Simulation summary

formula, system, method, remark, energy relative to the bulk rutile (P42/mnm) phase [meV per cation]
3-cation-layer rutile (P42/mnm) TiO2(110) slab in vacuum, bare surfaces, PBEsol on r2SCAN+rVV10 geometries, not checked against measurements; these methods wrongly put other TiO2 phases below rutile, 337.0